Simulation summary

With r2SCAN+U and HSE06, we obtain for monoclinic Sr2V3O8 (C2/m) a high-frequency dielectric constant of 4.24, an ionic dielectric constant of 17.2, an index of refraction of 2.06, a Δn of 0.366, a sub-bandgap reflectance of 0.120 and an optical polarizability of 21.1 Å³ per formula unit.

Calculations on Li3VO4 (Pmn21) with r2SCAN (remark: signs depend on the cell's orientation) yield an ionic contribution to the electro-optic coefficient r13 of 0.07 pm/V, an ionic contribution to the electro-optic coefficient r51 of 0.09 pm/V, an ionic contribution to the electro-optic coefficient r42 of 0.17 pm/V, an ionic contribution to the electro-optic coefficient r33 of -0.60 pm/V and an ionic contribution to the electro-optic coefficient r23 of 0.42 pm/V.